Calculated properties

elemental silicon (Si) (space group No. 227), (111) cleavage through a layer of substitutional Ga on Si sites, 1 Ga per 4 primitive in-plane unit cells (planar density 1.95 × 10¹⁴ cm⁻²), electrically neutral cell, cleaved between layers initially 2.36 Å apart, Ga on the relaxed fracture surface | r²SCAN (remark: may depend on the slab's thickness) | work function φ (of the face with Ga) 4.76 eV
clean alpha-Al2O3 (0001), ordered monolayer of the phosphonic acid C11H25O3P (R-PO(OH)2 → RPO3H* + H*, R = undecyl, H* on a surface anion), 2-molecule cell, 3.41 molecules/nm² | rev-vdW-DF2 (remark: this kind of calculation missed its lab check; protons moved, so the layer isn't quite the equation's product; includes a rearrangement of the surface) | SAM thickness (uncoated surface's top atom to molecules' top atom, H atoms excluded) 12.3 Å